Within LDA+SOC, TaCu3S3Te in R3m (remark: doubtful: it includes the strain energy of another functional's geometry) is found to have a formation energy of -0.6 eV/atom. scheelite-type lutetium orthovanadate (-0.5% biaxial strain in the (110) plane) was studied in r²SCAN, where its static k value equals 16. Within HSE, Pb2SSe in I41/amd (at 2 GPa) is found to have a length of lattice vector a of 6.006 Å, a cell length c of 12.00 Å, a theoretical density of 8.064 g/cm3, a ⟨dNN⟩ of 2.947 Å, a shortest S–neighbor distance in the first coordination shell of 2.929 Å and a longest S–neighbour distance in the first coordination sphere of 3.004 Å. Within DFT-LDA, HfCrAs2 in P-3m1 (-1% biaxial strain in the (0001) plane) is found to have an average DOS within approximately ±0.4 eV of the Fermi level of 0.559 states/eV per atom and a largest single-site spin moment (m_max) of 2.624 Bohr magnetons. Zn2NH in R-3m was studied in vdW-DF3-opt1, where its lowest Γ-point phonon frequency excluding acoustic modes (imaginary reported as negative) equals -580.7 1/cm. Within r²SCAN, In4BiSb3S12 in Pm is found to have a hole effective mass mh* harmonically averaged over directions of 1.215 mₑ, a maximum zone-centre phonon frequency ω_max of the modelled cell of 325.0 1/cm and an excess enthalpy over a mechanical mixture of Pnma InSbS3 and Pnma InBiS3 of 1.580 meV atom⁻¹. Within r²SCAN, Cu5In in P-6m2 is found to have a cell volume per atom of 14 Å³/atom. CoFe2Ge in P4/mmm (+1% biaxial strain in the (100) plane, other dimensions held) was studied in r2SCAN+rVV10, where its average DOS within approximately ±0.2 eV of the Fermi level equals 0.621 states/eV per atom, its avg. Fermi velocity vF equals 4.348 10⁵ m/s, its spin polarization ratio near the Fermi energy equals -45.07 %, its largest single-site spin moment (m_max) equals 2.918 Bohr magnetons, its total energy per atom referenced to zero strain equals 2.197 meV atom⁻¹ and its avg. in-plane stress (+ = tension) equals 3.182 GPa. Within GGA-PBEsol, HgSn5Se6 in C2/m is found to have a θD^el of 185.2 K. Au2Mo3Ta in Amm2 was studied in DFT-LDA, where its average DOS within approximately ±0.2 eV of the Fermi level equals 0.750 states/eV per atom. Within AM05, Ag3PdTi4 in P4/mmm (remark: doubtful: it includes the strain energy of another functional's geometry) is found to have a formation energy of -0.1 eV/atom. Within r2SCAN+rVV10, Mn2TiO6 in P-31m (remark: not the ground state) is found to have a me* of 0.88 mₑ. Pb4CaSe2S3 in C2/m was studied in HISS (remark: doubtful: it includes the strain energy of another functional's geometry), where its excess enthalpy over a mechanical mixture of I4/m CaPb4S5 and I4/m CaPb4Se5 equals 7.335 meV atom⁻¹. Within GGA-PBEsol, InAl2N3 in I-4m2 (-1.5% uniaxial strain along [110]) is found to have a cell volume per atom of 12 Å³/atom. SrBa3SSe3 in Pmmm was studied in PET-MAD-S 1.6 (machine-learned potential), where its cell volume per atom equals 34 Å³/atom. Within r2SCAN+D3(BJ), BiLi2CsBr6 in R-3 is found to have a static k value of 9. LaNiSb in F-43m was studied in GGA-PBEsol, where its theoretical density equals 7.640 g/cm3, its ⟨dNN⟩ equals 2.825 Å, its length of lattice vector a equals 6.524 Å and its mean distance between the lanthanum site and the 4 closest atoms equals 2.825 Å. Within HSE, Mo4CaBaO8 in Amm2 (+1.2% uniaxial strain along [001]) is found to have a cell volume per atom of 12 Å³/atom. Al4N3P in P3m1 (at 9 GPa) was studied in DFT-LDA, where its cell volume per atom equals 12 Å³/atom. Within r²SCAN, AgNi2Fe in R-3m is found to have a cell volume per atom of 13 Å³/atom. Within r²SCAN, CuAg in R-3m is found to have a formation energy of 0.1 eV/atom. Within PET-OMat-S (machine-learned potential), Al2Ga3P3Sb2 in Imm2 (-2% biaxial strain in the (001) plane) is found to have a cell volume per atom of 24 Å³/atom. Within r2SCAN+D3(BJ), SnZrSSe3 in P3m1 (at 2 GPa) is found to have a lowest Γ-point phonon frequency excluding acoustic modes (imaginary reported as negative) of 30.71 1/cm. BiZnTa in I4/mmm was studied in GGA-PBEsol, where its lowest Γ-point phonon frequency excluding acoustic modes (imaginary reported as negative) equals 69.48 1/cm. Within r²SCAN, AlGa2LaSb4 in C2/m (on the lattice of InGa2AlSb4) is found to have an average DOS within approximately ±0.2 eV of the Fermi level of 0.419 states/eV per atom. CaPdAuGa in R3m was studied in r²SCAN, where its theoretical density equals 8.249 g/cm3, its ⟨dNN⟩ equals 2.703 Å, its length of lattice vector a equals 4.425 Å, its cell length c equals 14.71 Å and its mean distance between the gold site and the 10 closest atoms equals 2.894 Å. TaAg3SSe3 in R3m was studied in rev-vdW-DF2, where its lowest Γ-point phonon frequency excluding acoustic modes (imaginary reported as negative) equals 31.58 1/cm. Ga2NbZr3N2 in P3m1 was studied in HSE, where its cell volume per atom equals 15 Å³/atom. Within GGA-PBEsol, Na2ZnGeCl6 in R3 is found to have a lowest Γ-point phonon frequency excluding acoustic modes (imaginary reported as negative) of 37.10 1/cm, a mean high-frequency relative permittivity of 3.092, an isotropically averaged refractive index n(λ → ∞) of 1.758 and a signed birefringence (nε − nω) of -0.081. Within r²SCAN, FeMgF6 in R-3 (+2.4% biaxial strain in the (0001) plane) is found to have a lowest Γ-point phonon frequency excluding acoustic modes (imaginary reported as negative) of -661.4 1/cm. KNa2AuSe2 in Pnnm was studied in GGA-PBEsol (remark: doubtful), where its hole effective mass mh* harmonically averaged over directions equals 1.262 mₑ. Within PET-MAD-S 1.6 (machine-learned potential), Ga8PAs3Sb4 in R3m is found to have a cell volume per atom of 25 Å³/atom.